When the gas-phase reaction HN(CH3)2 + SiH(NH2)3 → H2 + Si(NH2)3(N(CH3)2) (second reactant: a molecular model of a hydride on nitride; surface modeled: silicon nitride) is calculated with PBE0-D3(BJ)//ωB97X-D3(BJ) (remark: not checked against measurements), the heat of reaction ΔH at 298 K is -57.5 kJ mol⁻¹.

When the S–N complex (S_{O}–N_{O}) in α-quartz silicon dioxide (charge -1, atom: N with 2 Si at 1.61 to 1.63 Å, part of the defect) is calculated with HSE06 ΔSCF on r2SCAN geometries (remark: such values missed their lab check), the N 1s core-level binding energy shift relative to substitutional N on the O site in charge state -1 is 0.19 eV.

When a Ga atom (bonded to 4 O; 2.07 Å from the defect) at an O vacancy (charge +2; the missing O was bonded to 1 Ga and 3 Zn; nearest metals Zn at 2.1 Å, Zn at 2.1 Å, Ga at 2.1 Å, Zn at 2.3 Å and Ga at 3.1 Å) in InGaZnO4 in the amorphous state is calculated with HSE06 on r2SCAN geometries (remark: such values missed their lab check; a learned potential made the glass), the ⁷¹Ga NMR quadrupolar coupling parameter C_Q is 13.4 MHz.

When H2O adsorbed on a full inhibitor layer of trimethoxy(propyl)silane (bound by Si(nPr)(OMe)3 + H* → SiC5H13O2* + CH4O; 2.5 per nm²) on amorphous HfO2 surface with an OH density of 6.7 nm⁻² (surface cell area 1.19 nm²) is calculated with ωB97M-V//r2SCAN+rVV10 (remark: r2SCAN+rVV10 missed its lab check on layers' densities and losses; one patch of a glass that a learned potential made), the energy of molecular adsorption, with negative values meaning bound is -0.72 eV.

We ran ωB97M-V//ωB97X-D3(BJ) on the gas-phase dissociation InMe2(OCH2CF3) → InMe(OCH2CF3) + CH3 (remark: not checked against measurements) and found that its ΔE_diss(0 K) is 2.74 eV.

When an individual chlorine atom on otherwise adsorbate-free NiSi(010) (Pnma indexing, smallest lattice constant b) is calculated with transition-state theory on rev-vdW-DF2 with r2SCAN+rVV10's prefactor (remark: the same calculation in r2SCAN+rVV10 missed its lab check on barriers; probably depends on the cell's size; the thin slab distorts; the surface is metastable, as it has a lower form), the hopping rate per path in the second easiest direction at 25 °C is 0.022 s⁻¹, the hopping rate per path in the second easiest direction at 100 °C is 14 s⁻¹, the hopping rate per path in the second easiest direction at 250 °C is 22000 s⁻¹ and the hopping rate per path in the second easiest direction at 400 °C is 1.3e+06 s⁻¹.

We ran r2SCAN+rVV10//rev-vdW-DF2 on HI_ad on the Si-terminated (112) facet of tetragonal MoSi2 in the presence of 7.3 preadsorbed silicon atoms per nm² (supercell area of 1.24 nm²) (remark: the same calculation in rev-vdW-DF2 missed its lab check on clean surfaces; an adsorbed state may be short-lived; the search may have missed a lower arrangement of the layer) and found that its binding energy to the surface (negative if bound) is -0.47 eV.

We ran r2SCAN on an O atom (bonded to 1 In, 1 Ga and 1 Zn; 2.62 Å from the defect) at an O vacancy holding two H (charge 0; as two H on metals; the missing O was bonded to 2 Ga and 1 Zn; nearest metals Ga at 1.9 Å, Zn at 1.9 Å, Ga at 2.2 Å, Ga at 2.8 Å and In at 3.6 Å) in amorphous multicomponent oxide with In, Ga and Zn cations in a mole ratio of 2:1:1 (remark: not checked against measurements; a learned potential made the glass; includes a lasting rearrangement of the glass; with the core hole its sign may differ) and found that its ΔEB(O 1s, initial state) with respect to the pristine-film O average is -0.03 eV and its O 1s binding energy shift without final-state effects, relative to the same atom in the absence of the defect is 0.00 eV.

We ran transition-state theory with Eckart tunneling on CCSD(T)//ωB97X-D3(BJ) on the vapor-phase ligand metathesis of SiF4 with AlH3 giving SiHF3 and AlH2F (remark: not checked against measurements; overstated, as the saddle lies below the reactants) and found that its common logarithm of the high-pressure limiting rate coefficient in cm³ molecule⁻¹ s⁻¹ at 100 °C is -13.4, its common logarithm of the high-pressure limiting rate coefficient in cm³ molecule⁻¹ s⁻¹ at 200 °C is -13.3, its common logarithm of the high-pressure limiting rate coefficient in cm³ molecule⁻¹ s⁻¹ at 300 °C is -13.2 and its common logarithm of the high-pressure limiting rate coefficient in cm³ molecule⁻¹ s⁻¹ at 400 °C is -13.1.

When outward diffusion of F at the Al/Sc-terminated Al3Sc(111) surface (1.1 F atoms/nm², from its most stable site up to 2.15 Å deep to that on the surface) is calculated with r2SCAN+rVV10 on rescaled rev-vdW-DF2 geometries (remark: not checked against measurements), the overall electronic energy barrier (w/o ZPVE) is 0.11 eV.

We ran harmonic transition-state theory on optB88-vdW//rev-vdW-DF2 on the elementary step CoH(PF3)3* → Co(PF3)3* + H* at the Co/Si-terminated (100) surface of CoSi (remark: the same calculation in rev-vdW-DF2 missed its lab check on barriers) and found that its log10 k_fwd (s⁻¹) at 200 °C is 10.5, its log10 k_fwd (s⁻¹) at 300 °C is 11.0, its log10 k_fwd (s⁻¹) at 400 °C is 11.3 and its log10 of the site-normalized backward rate constant in s⁻¹ at unit coverages, 300 °C is 11.3.

When an O atom (bonded to 3 In and 1 Zn; 3.83 Å from the defect) at interstitial H (charge +1; as a hydroxyl; nearest metals In at 2.6 Å, In at 2.6 Å, In at 2.7 Å, In at 3.1 Å and In at 3.3 Å) in amorphous multicomponent oxide with In, Ga and Zn cations in a mole ratio of 3:1:2 is calculated with LAK on r2SCAN geometries (remark: such values missed their lab check; a learned potential made the glass; the sign means little, as η is near 1), the ¹⁷O quadrupole coupling constant (C_Q) is -1.29 MHz.

When BH2 adsorbed on Mo(110) precovered with 2.9 (CH3)3CN per nm² (1.75 nm² cell) is calculated with rev-vdW-DF2, the shortest B–Mo bond length between adsorbate and surface is 2.15 Å, the shortest H–Mo bond length between adsorbate and surface is 2.09 Å and the longest B-H bond length in the adsorbate is 1.25 Å.

When an O atom (bonded to 2 In and 1 Ga; 2.68 Å from the defect) at an O vacancy (charge 0; the missing O was bonded to 1 In and 2 Ga; nearest metals Ga at 1.6 Å, Ga at 1.7 Å, In at 2.2 Å, In at 3.3 Å and Ga at 3.5 Å) in a-In-Ga-O (cation ratio In:Ga = 1:2) is calculated with LAK on r2SCAN geometries (remark: such values missed their lab check; a learned potential made the glass), the ¹⁷O quadrupole coupling constant (C_Q) is 4.38 MHz.

We ran scalar-relativistic PBE0 on an isolated pair of neutral Fe and As atoms (lowest electronic state found, head-on collision, by centre-of-mass energy) (remark: not checked against measurements) and found that its r_min(E = 1000 eV) is 0.549 Å and its r_min(E = 3000 eV) is 0.3865 Å.

We ran r2SCAN on Ge_Cu at the (111) extrinsic stacking fault in copper [Fm-3m] and found that its Bader charge of Ge at the site nearest the fault plane is -0.04 e, its distance between germanium and its closest atom, for Ge on the site nearest the fault plane is 2.548 Å, its Bader charge of Ge far from the fault is -0.04 e, its Ge nearest-neighbour distance far from the fault plane is 2.549 Å and its relaxation volume far from the fault is 3.6 Å3.

We ran r2SCAN on a Zn atom (bonded to 4 O; 3.44 Å from the defect) at an O vacancy holding two H (charge 0; as two H on metals; the missing O was bonded to 2 Ga and 2 Zn; nearest metals Ga at 1.9 Å, Zn at 2.3 Å, Zn at 2.7 Å, Zn at 3.0 Å and Ga at 3.0 Å) in a-Ga-Zn-O (cation ratio Ga:Zn = 1:1) (remark: not checked against measurements; a learned potential made the glass; with the core hole its sign may differ) and found that its ΔEB(Zn 1s, initial state) with respect to the pristine-film Zn average is -0.32 eV and its Zn 1s binding energy shift without final-state effects, relative to the same atom in the absence of the defect is 0.02 eV.

We ran transition-state theory with Eckart tunneling on PW6B95-D3(BJ)//ωB97X-D3(BJ) on the gas-phase abstraction Nb((CH3)3CN)(N(CH3)2)3 + H → Nb(CH3C(CH2)(CH3)N)(N(CH3)2)3 + H2 (remark: not checked against measurements) and found that its common logarithm of the high-pressure limiting rate coefficient in cm³ molecule⁻¹ s⁻¹ at 100 °C is -14.9, its common logarithm of the high-pressure limiting rate coefficient in cm³ molecule⁻¹ s⁻¹ at 200 °C is -13.9, its common logarithm of the high-pressure limiting rate coefficient in cm³ molecule⁻¹ s⁻¹ at 300 °C is -13.3 and its common logarithm of the high-pressure limiting rate coefficient in cm³ molecule⁻¹ s⁻¹ at 400 °C is -12.8.

When Mo on Si's site in Si2ON2 [Cmc21] is calculated with r2SCAN with HSE06 band edges, the E_ZPL (electron capture, initial charge +1) is 4.07 eV, the Franck–Condon relaxation energy on electron trapping by the +1 charge state is 0.81 eV, the mean phonon energy Eph for capture of an electron by the +1 charge state is 104 meV, the lower-bound Huang-Rhys factor for capture of an electron by the defect with charge +1 is 7.8, the classical CC-diagram barrier to nonradiative electron trapping by a defect of charge +1 is 3.27 eV and the 300 K emission peak width (FWHM) for capture of a CBM electron by the +1 charge state is 0.70 eV.

When tetragonal (P42/nmc) HfO2 with Al on 12.5% of the cation sites and compensating vacancies on 3.12% of the O sites, with the dopants clustered on neighbouring sites (Hf28Al4O62 cell at its equilibrium lattice parameters) is calculated with r2SCAN (remark: the same calculation in r2SCAN+rVV10 missed its lab check; the tetragonal cell is distorted, and is tetragonal only on average), the ΔE relative to the polar Pca2_1 phase is -1.7 meV per formula unit.

We ran PBEsol on HSE06 geometries on Zn at the Ga position (Zn_{Ga}) in hexagonal gallium(III) nitride (charge 0, spin 1/2, about Cs symmetry, nucleus: Ga with 4 N at 1.93 to 1.95 Å, 1.95 Å from the atom with the most spin) and found that its CQ(⁶⁹Ga) is 4.08 MHz and its net spin within the atom's Voronoi cell is 0.000 electrons.

When the band of the Ge-H stretch of GeH bonded to Ge and Si (one mode per cell) at the reacting site after the step GeH3* → GeH* + H2(g) (at the two atoms of one dimer (Ge-GeH3 and Ge-H)) on otherwise hydrogen-saturated 2×1 silicon (001) surface (2.4 nm² surface cell) is calculated with PBEsol (remark: not checked against measurements; the product may have lower forms; rough, from few k-points), the IR intensity per cell summed over both in-plane directions is 930 km/mol.

When an O atom (bonded to 1 Ga and 2 Zn; 3.85 Å from the defect) at an O vacancy (charge +2; the missing O was bonded to 1 In and 3 Zn; nearest metals Zn at 2.2 Å, In at 2.4 Å, Zn at 2.8 Å, Ga at 3.0 Å and Zn at 3.0 Å) in amorphous multicomponent oxide with In, Ga and Zn cations in a mole ratio of 1:3:6 is calculated with LAK on r2SCAN geometries (remark: such values missed their lab check; a learned potential made the glass), the ¹⁷O quadrupole coupling constant (C_Q) is 4.97 MHz.

When polar o-ZrO2 with 6.25% of the cations replaced by Si ((111) film, εxx = εyy = -1%, single SQS cell (Zr30Si2O64)) is calculated with PBEsol (remark: not checked against measurements), the cell length a is 5.264 Å, the lattice constant b is 5.020 Å and the c is 5.032 Å.

We ran ωB97M-V//ωB97X-D3(BJ) on the gas-phase dissociative electron attachment e⁻ + InMe2(iPr) → InMe(iPr) + CH3⁻ (remark: not checked against measurements) and found that its 0 K thermochemical limit for the reaction is 2.65 eV.

We ran PBE0-D3(BJ)/SMD//B3LYP-D4 on the oxidation of the Ge–H bond in the germanium cluster model Ge(GeH3)(OH)2-H by HO2⁻ in water (stepwise oxidation mechanism, 3 additional explicit waters, etchant concentration 1 mol/L) (remark: this method missed its lab check; ωB97M-V's barriers for Ge and SiGe are far above those from measured etch rates) and found that its free energy of activation ΔG_act (25 °C, max. rise from reactants or any prior minimum) is 91.4 kJ mol⁻¹ and its log10(k_Eyring/s⁻¹) per bond at 25 °C with 1 mol/L etchant is -3.2.

We ran DD-r2SCAN on Pd at the Si position (Pd_{Si}) in zincblende Si0.5Ge0.5 (ordered compound, not a random alloy, M_tot(q = +1) = 1 μB, M_tot(q = 0) = 0 μB) (remark: the same atoms are lower as another defect; the spin is unsure) and found that its (+/0) level relative to the valence band maximum is 0.25 eV and its (+/0) level's depth below the conduction band minimum is 0.85 eV.

When the vacancy–P complex (Va_{Si}–P_{C}) in 4H-carborundum [P63mc] (lowest-energy configuration for each charge state) is calculated with r2SCAN (remark: not checked against measurements), the charge-state -3 relaxation volume, Fermi level pinned to the valence band edge is 10.0 Å3, the relaxation volume ΔV_rel of the -3 charge state, Fermi energy at the conduction band edge is 8.9 Å3, the biaxial strain coefficient of the formation energy ((001) plane, tensile strain positive) in charge state -3, Fermi energy at the valence-band maximum is -270 meV/% and the formation energy strain slope, uniaxial tension ∥ [100], q = -3, EF − E_VBM = 0 is -108 meV/%.

We ran CCSD(T)//ωB97X-D3(BJ) on the gas-phase dissociative electron attachment e⁻ + GaMe(SH) → Ga(SH) + CH3⁻ (remark: not checked against measurements) and found that its 0 K thermochemical limit for the reaction is 1.06 eV.

We ran rev-vdW-DF2 on the reaction Rh(cod)(Cp)* + O* → Rh(cyclo[CCHCHCHCH])(cod)* + OH* on Rh(211) (cod: 1,5-cyclooctadiene) and found that its d(C–H) at the transition state for the bond being cleaved is 1.42 Å, its H-O bond length in the transition state (forming bond) is 1.32 Å, its imaginary frequency of the transition state (magnitude, rigid slab) is 1641 cm⁻¹, its q_Bader(ads) at the TS is -0.83 e and its ΔE_ZPE‡ for the forward reaction is -0.16 eV.

We ran rev-vdW-DF2//r2SCAN+rVV10 on bis(ethylbenzene)molybdenum adsorbed on a full inhibitor layer of (dimethylamino)trimethylsilane (bound by SiMe3(NMe2) → SiC5H14N* + ½ H2; 2.0 per nm²) on clean W(110) (surface cell area 1.48 nm²) (remark: not checked against measurements; a structure isn't fully relaxed) and found that its energy of molecular adsorption, with negative values meaning bound is -0.68 eV.

When the Al + La system (two neutral atoms in free space) (lowest electronic state found, unrestricted calculation) is calculated with scalar-relativistic r2SCAN, the ⟨S²⟩(R = 0.6 Å) is 2.01, the ⟨S²⟩(R = 0.7 Å) is 6.01, the ⟨S²⟩(R = 0.8 Å) is 6.02, the ⟨S²⟩(R = 0.9 Å) is 6.03, the ⟨S²⟩(R = 1 Å) is 6.05 and the ⟨S²⟩(R = 1.1 Å) is 6.06.